{"formula": "Ni2ZrSi2", "sg": "I4/mmm, #139", "xc": "vdW-DF", "electronic DOS in a window of about ±0.2 eV centered on the Fermi energy [states/eV per atom]": 0.580}